Mg14CuMnO16 (P4/mmm), -1.6% biaxial strain in the (001) plane by r2SCAN meta-GGA → density of states within about 0.4 eV of the Fermi energy 0.081 states/eV per atom, spin polarisation in the vicinity of the Fermi level 22.62 %, largest on-site spin moment 3.819 μ_B
lanthanum antimonide (La5Sb3) (P6_3/mcm), fixed La5Pb3 cell by r2SCAN meta-GGA → density of states within about 0.4 eV of the Fermi energy 0.989 states/eV per atom
tantalum niobium vanadium nitride (Ta4NbVN6) (P-6), at 2.5 GPa by DFT (PBEsol) → density of states within about 0.4 eV of the Fermi energy 0.190 states/eV per atom
tantalum arsenide (Ta5As6) (P6_3/mcm), fixed Ta5P6 cell by DFT (PBE) → density of states within about 0.4 eV of the Fermi energy 0.451 states/eV per atom
W3MoS4Te4 (Pm), +2% uniaxial strain along [010] by r2SCAN+D3(BJ) → density of states within about 0.4 eV of the Fermi energy 0.268 states/eV per atom, strain-induced change in total energy 3.718 meV atom⁻¹, axial stress under uniaxial loading (tensile positive) 2.556 GPa
chromium manganese oxide (CrMn3O8) (C2/m), +1.6% [001] uniaxial strain, lateral dimensions fixed by optB88-vdW → density of states within about 0.4 eV of the Fermi energy 0.320 states/eV per atom, spin polarisation in the vicinity of the Fermi level -37.33 %, largest on-site spin moment 2.491 μ_B
tungsten molybdenum vanadium sulfide (WMo2VS8) (Imm2) by PBE+rVV10L → density of states within about 0.4 eV of the Fermi energy 0.233 states/eV per atom
Ru2PtAg intermetallic (P3m1), at 8 GPa by SCAN → density of states within about 0.4 eV of the Fermi energy 0.629 states/eV per atom